At the DFT (PBEsol) level, Ca4SeO3 in No. 221 (remark: doubtful: the cell and its end members may not have kept one structure) shows a mixing energy relative to CaSe and CaO in the Fm-3m structure of 382.9 meV per atom.
According to DFT (PBEsol), Ca2SeO in No. 123 (remark: doubtful: the cell and its end members may not have kept one structure) has a mixing energy relative to CaSe and CaO in the Fm-3m structure of 411.5 meV per atom.